Computed values

Q: What does LAK on r²SCAN geometries give for an In atom (bonded to 6 O at 2.14 to 2.28 Å) in amorphous oxide with a metal composition of In:Ga:Zn = 3:1:1 (quenched, defect-free, sample ID 2) (remark: such values missed their lab check, which had only other elements; a learned potential made the glass)?
A: The QCC C_Q for In-115 is -173 MHz.

Q: What does r²SCAN give for an O atom (bonded to 2 Ga and 2 Zn; 3.25 Å from the defect) at interstitial H (charge -1; as a hydroxyl; nearest metals Ga at 2.3 Å, Ga at 2.4 Å, Ga at 2.7 Å, Zn at 2.7 Å and Zn at 2.7 Å) in InGaZnO$_4$ in the amorphous phase (remark: such values missed their lab check; a learned potential made the glass; the structure isn't a minimum in HSE06; it may ionize in a larger cell; metals trap two of the electrons, and in HSE06 such forms are almost never as stable as charge +1; includes a lasting rearrangement of the glass)?
A: The nuclear quadrupole coupling constant C_Q of ¹⁷O is -3.22 MHz and the electric field gradient asymmetry parameter is 0.71.

Task: estimate the HSE06 + transition-state theory with r²SCAN prefactors result for vacant O site in amorphous In–Ga oxide (In:Ga = 1:2) (180-atom supercell, sample 7) (remark: a learned potential made the glass; not checked against measurements).
Answer: log10 of the defect diffusivity in cm²/s, charge +2, 100 °C -27.5, log10 of the defect diffusivity in cm²/s, charge +2, 200 °C -21.9, log10 of the defect diffusivity in cm²/s, charge +2, 300 °C -18.3 and log10 of the defect diffusivity in cm²/s, charge +2, 400 °C -15.7

Q: What does ωB97M-V/C-PCM//B3LYP-D4 give for the aqueous cleavage of the B-N bond of B(NH2)(OH)-NHB(NH2)2 (a cluster model of boron nitride) by acid hydrolysis with H3O⁺ (3 further explicit waters, etchant at 1 mol/L, associative path) (remark: this method missed its lab check)?
A: The ΔG of the reactant complex vs. separated reactants (25 °C) is -9.5 kJ mol⁻¹, the first transition-state free energy referenced to the reactants at infinite separation (boron–oxygen bond formation, 25 °C) is 10.1 kJ mol⁻¹, the ΔG of the first intermediate (adduct) vs. separated reactants at 25 °C is -0.3 kJ mol⁻¹, the G(TS2, 2 H transfers) − G(separated reactants) at 25 °C is 4.6 kJ mol⁻¹, the G(INT2, adduct) − G(separated reactants) at 25 °C is -37.2 kJ mol⁻¹ and the TS3 Gibbs energy vs. free reactants (3 H transfers, 25 °C) is 17.0 kJ mol⁻¹.

Q: What does LAK on r²SCAN geometries give for a Zn atom (neighbours O at 1.91, 1.94 and 2.08 Å; nearest metal Zn at 3.00 Å; 1.86 Å from the defect) at an O vacancy (charge +1; the missing O was bonded to 1 In, 1 Ga and 2 Zn; nearest metals Zn at 1.8 Å, Zn at 1.9 Å, Ga at 2.3 Å, In at 2.5 Å and Zn at 2.8 Å) in amorphous oxide with a metal composition of In:Ga:Zn = 1:3:6 (remark: not checked against measurements; a learned potential made the glass; the isotropic part lacks core polarization; this form is never the stable one in HSE06)?
A: The isotropic value of the ⁶⁷Zn hyperfine A tensor is 235 MHz, the zinc-67 principal hyperfine parameter A of smallest magnitude is 225 MHz, the principal value of A(⁶⁷Zn) with the second-largest magnitude is 227 MHz and the largest-magnitude ⁶⁷Zn A-tensor principal component is 254 MHz.

Q: What does PBEsol on r²SCAN geometries give for the intrinsic-type stacking fault on the (111) plane of Si (Fd$\bar{3}$m, #227) (stretched by 3% perpendicular to the plane, with the work term for that constant stress included) (remark: not checked against measurements)?
A: The fault energy per unit area is 17.9 mJ/m².

Task: estimate the ωB97X-D3(BJ) result for gaseous Sn(NH2) (name: amidotin).
Answer: zero-point vibrational energy (ZPVE) 0.651 eV

Q: What does transition-state theory on rev-vdW-DF2//r²SCAN+rVV10 (no better than guessing on published processes) give for the initial uptake of MoO2Cl2 after the inhibitor butanal (100 Pa; a layer with a one-molecule gap in each cell wherever it stays) on clean Mo(110) surface versus an a-TiO$_2$ surface with 4.1 OH groups per nm² (precursor pressure at the surface 10 Pa) (remark: this method missed its lab check on sticking probabilities; first steps on ideal surfaces, not a film's selectivity; one patch of a glass that a learned potential made; this approach missed its lab check on selectivity; uptake on Mo(110) is rough; uptake on TiO2 is rough)?
A: The lg of the substrate-to-substrate uptake rate ratio, Mo(110) divided by TiO$_2$, T = 250 °C is 0.0 and the lg of the substrate-to-substrate uptake rate ratio, Mo(110) divided by TiO$_2$, T = 400 °C is 0.4.